DFT results

When Hf3Fe2Ni in P4/mmm (under uniaxial strain of +3% in the [100] direction, other dimensions fixed) is calculated with WC, the density of states within about 0.2 eV of the Fermi level is 0.870 states/eV per atom and the uniaxial stress, positive in tension is 8.277 GPa.